Calculated properties

When interstitial Na at the threading edge (a-type) dislocation in GaN (P63mc, No. 186) (Burgers vector 1/3⟨11-20⟩, line along [0001], glide plane (1-100), core structure: 8 ring, one defect per 10.4 Å of line) is calculated with r²SCAN (remark: this method missed its lab check in Si; the clean core has a lower form, which was corrected for; the core shifts or is rebuilt, so it depends on the defects' spacing), the defect–dislocation binding energy at EF = EV + 0.5 eV, positive for attraction is 3.81 eV and the defect–dislocation binding energy at EF = EV + 2.03 eV, positive for attraction is 4.68 eV.

We ran HSE06 on r2SCAN geometries on an O atom (bonded to 2 Ga and 1 Zn; 3.99 Å from the defect) at an O vacancy holding two H (charge +2; as one H on metal and a hydroxyl; the missing O was bonded to 2 Ga and 1 Zn; nearest metals Ga at 1.9 Å, Ga at 1.9 Å, Ga at 2.9 Å, Zn at 3.0 Å and Zn at 3.3 Å) in Ga-Zn-O in the amorphous phase (Ga:Zn at. ratio 1:2) (remark: such values missed their lab check; a learned potential made the glass; the sign means little, as η is near 1) and found that its ¹⁷O quadrupolar coupling constant C_Q is 5.02 MHz.